Compound & Symmetry & Functional & Result \\
\hline
hexagonal barium cobaltite & - & r2SCAN & particle elongation (Gibbs–Wulff construction) 1.72; Wulff shape flatness 1; Wulff area fraction of the main facet family 62 %; average surface energy of the equilibrium crystal shape 0.79 J/m2; energy of formation of a 5 nm nanocrystal -1.966 eV per atom; Wulff crystal sphericity 0.89 \\
LaGaTeO$_6$ & P-31c & r2SCAN & particle elongation (Gibbs–Wulff construction) 1.043; Wulff shape flatness 1; Wulff area fraction of the main facet family 65 %; average surface energy of the equilibrium crystal shape 1.08 J/m2; energy of formation of a 5 nm nanocrystal -2.124 eV per atom; Wulff crystal sphericity 0.94 \\
YIr$_2$B$_2$ & Fddd & r2SCAN & particle elongation (Gibbs–Wulff construction) 1.05; Wulff shape flatness 1.176; Wulff area fraction of the main facet family 48 %; average surface energy of the equilibrium crystal shape 1.81 J/m2; energy of formation of a 5 nm nanocrystal -0.631 eV per atom; Wulff crystal sphericity 0.94 \\
Ca$_5$Al$_2$Bi$_6$ & Pbam & r2SCAN+rVV10 & particle elongation (Gibbs–Wulff construction) 1.13; Wulff shape flatness 1.336; Wulff area fraction of the main facet family 36 %; average surface energy of the equilibrium crystal shape 0.63 J/m2; energy of formation of a 5 nm nanocrystal -0.602 eV per atom; Wulff crystal sphericity 0.92 \\
TlBS$_2$ & R-3m & r2SCAN+rVV10 & particle elongation (Gibbs–Wulff construction) 1; Wulff shape flatness 1.38; Wulff area fraction of the main facet family 41 %; average surface energy of the equilibrium crystal shape 0.309 J/m2; energy of formation of a 5 nm nanocrystal -0.504 eV per atom; Wulff crystal sphericity 0.91 \\
HfSnO4 & Cmmm & r2SCAN & particle elongation (Gibbs–Wulff construction) 1.19; Wulff shape flatness 1.13; Wulff area fraction of the main facet family 37 %; average surface energy of the equilibrium crystal shape 1.494 J/m2; energy of formation of a 5 nm nanocrystal -2.660 eV per atom; Wulff crystal sphericity 0.93 \\
monazite-type bismuth phosphate & - & r2SCAN & particle elongation (Gibbs–Wulff construction) 1.358; Wulff shape flatness 1.24; Wulff area fraction of the main facet family 27 %; average surface energy of the equilibrium crystal shape 0.51 J/m2; energy of formation of a 5 nm nanocrystal -2.035 eV per atom \\
Ta$_2$Ni$_3$Rh$_3$ & Pmmm & r2SCAN & particle elongation (Gibbs–Wulff construction) 1; Wulff shape flatness 1; average surface energy of the equilibrium crystal shape 2.68 J/m2; energy of formation of a 5 nm nanocrystal -0.215 eV per atom; Wulff crystal sphericity 0.94 \\
RuSn$_2$ & I4/mcm & r2SCAN & particle elongation (Gibbs–Wulff construction) 1.03; Wulff shape flatness 1; Wulff area fraction of the main facet family 34 %; average surface energy of the equilibrium crystal shape 0.99 J/m2; energy of formation of a 5 nm nanocrystal 0.062 eV per atom; Wulff crystal sphericity 0.94 \\
AgCuZnSiTe$_4$ & I-4 & r2SCAN+rVV10 & particle elongation (Gibbs–Wulff construction) 1; Wulff shape flatness 1.12; Wulff area fraction of the main facet family 38 %; average surface energy of the equilibrium crystal shape 0.47 J/m2; energy of formation of a 5 nm nanocrystal -0.075 eV per atom; Wulff crystal sphericity 0.95 \\
Sr6Ru3O14 & P3 & r2SCAN & particle elongation (Gibbs–Wulff construction) 1.07; Wulff shape flatness 1; Wulff area fraction of the main facet family 53 %; average surface energy of the equilibrium crystal shape 0.566 J/m2; energy of formation of a 5 nm nanocrystal -2.098 eV per atom; Wulff crystal sphericity 0.91 \\
Pu$_6$TaO$_{12}$ & R-3 & r2SCAN & particle elongation (Gibbs–Wulff construction) 1; Wulff shape flatness 1.06; Wulff area fraction of the main facet family 68 %; average surface energy of the equilibrium crystal shape 0.853 J/m2; energy of formation of a 5 nm nanocrystal -3.370 eV per atom; Wulff crystal sphericity 0.86 \\
Sc2TlC & P63/mmc & r2SCAN & particle elongation (Gibbs–Wulff construction) 1.19; Wulff shape flatness 1; Wulff area fraction of the main facet family 42 %; average surface energy of the equilibrium crystal shape 1.29 J/m2; energy of formation of a 5 nm nanocrystal -0.442 eV per atom; Wulff crystal sphericity 0.92 \\
CuGe$_2$As$_3$ & Cc & r2SCAN & particle elongation (Gibbs–Wulff construction) 1; Wulff shape flatness 1.045; average surface energy of the equilibrium crystal shape 0.72 J/m2; energy of formation of a 5 nm nanocrystal 0.060 eV per atom; Wulff crystal sphericity 0.96 \\
WFeP & Pnma & r2SCAN & particle elongation (Gibbs–Wulff construction) 1.13; Wulff shape flatness 1.02; Wulff area fraction of the main facet family 73 %; average surface energy of the equilibrium crystal shape 1.759 J/m2; energy of formation of a 5 nm nanocrystal -0.107 eV per atom; Wulff crystal sphericity 0.89 \\
LiNb$_2$S$_4$ & P-3m1 & r2SCAN & particle elongation (Gibbs–Wulff construction) 1; Wulff shape flatness 18.404; Wulff area fraction of the main facet family 89 % \\
Sc$_6$TcBi$_2$ & P-62m & r2SCAN & particle elongation (Gibbs–Wulff construction) 1.38; Wulff shape flatness 1; Wulff area fraction of the main facet family 40 %; average surface energy of the equilibrium crystal shape 1.10 J/m2; energy of formation of a 5 nm nanocrystal -0.352 eV per atom; Wulff crystal sphericity 0.95 \\
Na$_2$Ti$_2$Sb$_2$O & I4/mmm & r2SCAN+rVV10 & particle elongation (Gibbs–Wulff construction) 1; Wulff shape flatness 2.37; Wulff area fraction of the main facet family 50 %; average surface energy of the equilibrium crystal shape 0.609 J/m2; energy of formation of a 5 nm nanocrystal -1.151 eV per atom; Wulff crystal sphericity 0.82 \\
LiYF4 & I41/a & r2SCAN+rVV10 & particle elongation (Gibbs–Wulff construction) 1.12; Wulff shape flatness 1; Wulff area fraction of the main facet family 54 %; average surface energy of the equilibrium crystal shape 0.79 J/m2; energy of formation of a 5 nm nanocrystal -4.020 eV per atom; Wulff crystal sphericity 0.94 \\
TbAlGe$_2$O$_7$ & P2$_1$/c & r2SCAN+rVV10 & particle elongation (Gibbs–Wulff construction) 1.08; Wulff shape flatness 1.25; Wulff area fraction of the main facet family 24 %; average surface energy of the equilibrium crystal shape 1.34 J/m2; energy of formation of a 5 nm nanocrystal -2.603 eV per atom; Wulff crystal sphericity 0.91 \\
Ti8H & P-3m1 & r2SCAN & particle elongation (Gibbs–Wulff construction) 1.02; Wulff shape flatness 1; Wulff area fraction of the main facet family 21 %; average surface energy of the equilibrium crystal shape 2.05 J/m2; energy of formation of a 5 nm nanocrystal 0.200 eV per atom; Wulff crystal sphericity 0.97 \\
Ru3Ir5 & I-4m2 & r2SCAN & particle elongation (Gibbs–Wulff construction) 1; Wulff shape flatness 1.008; average surface energy of the equilibrium crystal shape 2.82 J/m2; energy of formation of a 5 nm nanocrystal 0.283 eV per atom; Wulff crystal sphericity 0.92 \\
CdTe (cadmium telluride) & - & r2SCAN+rVV10 & particle elongation (Gibbs–Wulff construction) 1; Wulff shape flatness 1; average surface energy of the equilibrium crystal shape 0.376 J/m2; energy of formation of a 5 nm nanocrystal -0.414 eV per atom; Wulff crystal sphericity 0.92 \\
Ba$_2$Ta$_5$O$_9$ & P4/mmm & r2SCAN & particle elongation (Gibbs–Wulff construction) 1; Wulff shape flatness 1.217; Wulff area fraction of the main facet family 33 %; average surface energy of the equilibrium crystal shape 1.44 J/m2; energy of formation of a 5 nm nanocrystal -2.671 eV per atom; Wulff crystal sphericity 0.90 \\
K$_2$GeAs$_2$ & Ibam & r2SCAN+rVV10 & particle elongation (Gibbs–Wulff construction) 1.45; Wulff shape flatness 1.17; Wulff area fraction of the main facet family 27 %; average surface energy of the equilibrium crystal shape 0.364 J/m2; energy of formation of a 5 nm nanocrystal -0.423 eV per atom; Wulff crystal sphericity 0.91 \\
MnAl3 & I4/mmm & r2SCAN & particle elongation (Gibbs–Wulff construction) 1.04; Wulff shape flatness 1; Wulff area fraction of the main facet family 98 %; average surface energy of the equilibrium crystal shape 0.92 J/m2; energy of formation of a 5 nm nanocrystal -0.103 eV per atom; Wulff crystal sphericity 0.86 \\
Hf$_4$BN$_2$ & Cmcm & r2SCAN+rVV10 & particle elongation (Gibbs–Wulff construction) 1.03; Wulff shape flatness 1.01; Wulff area fraction of the main facet family 34 %; average surface energy of the equilibrium crystal shape 2.497 J/m2; energy of formation of a 5 nm nanocrystal -1.120 eV per atom; Wulff crystal sphericity 0.94 \\
GdFe$_5$Si$_3$ & P4/mmm & r2SCAN+rVV10 & particle elongation (Gibbs–Wulff construction) 1; Wulff shape flatness 1.15; Wulff area fraction of the main facet family 25 %; average surface energy of the equilibrium crystal shape 2.049 J/m2; energy of formation of a 5 nm nanocrystal -0.164 eV per atom; Wulff crystal sphericity 0.97 \\
CaZn$_2$As$_2$ & P-3m1 & r2SCAN & particle elongation (Gibbs–Wulff construction) 1; Wulff shape flatness 1.031; Wulff area fraction of the main facet family 84 %; average surface energy of the equilibrium crystal shape 0.48 J/m2; energy of formation of a 5 nm nanocrystal -0.717 eV per atom; Wulff crystal sphericity 0.84 \\
Fe6Ga5 & C2/m & r2SCAN & particle elongation (Gibbs–Wulff construction) 1.01; Wulff shape flatness 1.12; Wulff area fraction of the main facet family 15 %; average surface energy of the equilibrium crystal shape 1.673 J/m2; energy of formation of a 5 nm nanocrystal 0.065 eV per atom; Wulff crystal sphericity 0.96 \\
Ba$_2$In$_2$Sb$_3$ & C2/m & r2SCAN+rVV10 & particle elongation (Gibbs–Wulff construction) 1.02; Wulff shape flatness 1.13; Wulff area fraction of the main facet family 14 %; average surface energy of the equilibrium crystal shape 0.502 J/m2; energy of formation of a 5 nm nanocrystal -0.665 eV per atom; Wulff crystal sphericity 0.94 \\
Sc$_4$HfN$_4$ & R-3m & r2SCAN+rVV10 & particle elongation (Gibbs–Wulff construction) 1; Wulff shape flatness 1.148; Wulff area fraction of the main facet family 77 %; average surface energy of the equilibrium crystal shape 1.67 J/m2; energy of formation of a 5 nm nanocrystal -1.787 eV per atom \\